DFT results

Formula; Case; Method; Remark; Result
glassy HfSiO4; one H2O molecule, diffusion bottleneck of a single cell, in an Si7O7 ring, centered 2.25 Å from the closest atom of the guest-free glass, closest contact d(H–O) = 2.01 Å; PBE0-D3(BJ) on r²SCAN+rVV10 geometries; "not checked against measurements; a learned potential made the glass; for the intact gas, which may also react with the glass; one of the path's saddles is unconfirmed, so the barrier may be too low; a lower path may be missing"; "E_TS − E_gas for permeation (TS: highest point of the easiest path through the glass, gas: free-gas reference state) 0.09 eV; energy barrier for diffusion along the easiest path through the glass (highest point minus lowest-energy site) 1.40 eV"
ordinary Hf–O bond in the vicinity of the interface of amorphous HfO2 on amorphous In2O3; 1.5 Å into the amorphous HfO2 from interface 2, total charge 0, reaction: Hf-O + H2O → Hf-OH + H-O; HISS; "one path at one site in one model; the bonds that change differ from those named; not checked against measurements"; "formation energy of the initial state from the neutral site and gas-phase H2O -0.03 eV; E_TS − E(site⁰) − E(H2O, gas) 0.93 eV; energy of the reaction-path end point relative to the neutral site and H2O at infinite separation 0.63 eV"
the reaction CH3CH2OH* + Cl* → CH3CH2O* + HCl* on W(110); -; optB88-vdW//rev-vdW-DF2; not checked against measurements; ΔE_rxn (species adsorbed separately) 0.81 eV
bare, unpassivated amorphous InGaZnO4; "surface O atom (bonded to Zn, and to Ta of the adsorbate; 0.3 Å below the adsorbate-free surface's top heavy atom) beside reacted Ta(NMe2)5 (split into C8H24N4Ta (on Ga and O) and C2H6N (on Ga)), surface coverage 0.86 nm⁻²"; PBEsol ΔSCF on r²SCAN+rVV10 geometries; "its lab check passed, but had no case like this; one small patch, and a learned potential made the glass; other products may be lower"; "BE(O 1s) relative to E_vac of the surface prior to adsorption (single-line experimental calibration) 535.76 eV; O 1s core-level shift with respect to the substrate line -0.33 eV"